| Formula | Symmetry | System | Theory | Remark | Result |
|---|---|---|---|---|---|
| monoclinic zirconia | - | chlorine–aluminum defect pair (ClO–AlZr), charge 0, on the O site with 3 Zr at 2.05 to 2.16 Å, atom: Cl with 1 Al at 2.30 Å, 2 Zr at 2.50 to 2.53 Å and 7 O at 2.71 to 2.96 Å, part of the defect | r²SCAN ΔSCF | such values missed their lab check, which had only other elements | Cl 2p core-level shift with respect to Cl_O in the +1 charge state -0.38 eV; Cl 2p initial-state CLS vs. Cl_O (q = +1) -0.47 eV; Cl 2p XPS shift due to final-state effects (referenced to chlorine substituting for oxygen in the +1 charge state) 0.09 eV |
| rhombohedral PZT 50/50 | R3m | ruthenium dopant on a zirconium site (RuZr), in the growth that favours it most, with chemical potentials relative to the elements of 0 eV for Ru and -7.58 eV for Zr | r²SCAN with HSE06 band edges | not checked against measurements | E_form at the VBM (q = -2) 4.90 eV; E_form at the VBM (q = -4) 12.62 eV; formation energy (EF = Eg/2) 0.36 eV |
| reaction NH* → H* + N* on Al/Ni-terminated NiAl(110) precovered with 7.5 Al(CH3) per nm² | - | 0.94 nm² cell | harmonic transition-state theory on r²SCAN+rVV10//rev-vdW-DF2 | the same calculation in rev-vdW-DF2 missed its lab check on clean surfaces' barriers; the barrier may be too high, as the path starts above the reactants' lowest state; the surface itself rearranges; the layer rearranges into a higher form than its reference, and a lower one may exist | base-10 logarithm of the per-site reverse rate constant in s⁻¹ at 300 °C and unit coverages -6.8 |
| reaction SiHCl3* → SiCl3* + H* on Si-terminated IrSi(011) (axes b < a < c) precovered with 3.8 PF3 per nm² | - | 1.57 nm² cell | harmonic transition-state theory on r²SCAN+rVV10//rev-vdW-DF2 | the same calculation in rev-vdW-DF2 missed its lab check on clean surfaces' barriers; may be too fast, as any rise to the separated fragments isn't counted | log10 k_fwd (s⁻¹) at 200 °C 9.2; log10 k_fwd (s⁻¹) at 300 °C 9.6; log10 k_fwd (s⁻¹) at 400 °C 9.8; log10(sr) at 300 °C, with sr the reactive sticking coefficient without blocking by the layer -3.3 |
| Hf solute at the (11-21)[1-100] symmetrical tilt grain boundary in hcp Ru | - | substituting on the most compressed Ru site, one solute atom per 0.84 nm² | r2SCAN | this method missed its lab check | energy change on moving the solute from a substitutional site in bulk Ru to the segregation site -0.13 eV |
| bare Co(0001) | - | ordered monolayer of the phosphonic acid C7H9O3P (R-PO(OH)2 → RPO3H* + ½ H2, R = benzyl), 3.81 molecules per nm², 2 per cell | rev-vdW-DF2 | - | average number of bonds to the surface 3 per molecule; average O–Co bond length (molecule–surface) 2.12 Å |
| amorphous InGaZnO4 of low density (4.75 g/cm³) | - | O atom (neighbours Zn at 1.91 Å (which has 4 O), In at 2.07 Å (4 O), In at 2.20 Å (5 O); 2.87 Å from the defect) at an O vacancy (charge 0; the missing O was bonded to 3 In; nearest metals In at 1.8 Å, In at 1.9 Å, In at 2.3 Å, Ga at 3.2 Å and Zn at 3.6 Å), 1 eV broadening, energy scale calibrated to ZnO's measured peak | r²SCAN with half a core hole | such values missed their lab check; a learned potential made the glass | O K-edge onset energy (σ = 0.25 Mb) 530.19 eV; centroid energy of the O K-edge absorption spectrum between 528 and 548 eV 538.25 eV; position of the 1st of 4 absorption peaks at the O K edge 531.1 eV; O K-edge XAS peak position (peak 2 of 4) 534.6 eV; energy position of peak 3 of 4 in the O K-edge absorption spectrum 538.5 eV; O K-edge XAS peak position (4th of 4 peaks) 544.3 eV |
| In2O3 in the amorphous state | - | In atom (bonded to 5 O and 1 H; to 6 O without the defect; 2.44 Å from the defect) at interstitial H (charge -1; as H on metal; nearest metals In at 2.0 Å, In at 2.1 Å, In at 2.4 Å, In at 2.8 Å and In at 3.3 Å) | r2SCAN | not checked against measurements; a learned potential made the glass; usually not the lowest form at this charge; without the cell's charged background, about 0.2 eV higher per unit of positive charge; with the core hole its sign may differ | In 1s XPS binding energy shift (initial-state approximation) referenced to the mean of all In sites in the defect-free film 0.15 eV; In 1s binding energy shift in the initial-state approximation, relative to the same atom without the defect 0.13 eV |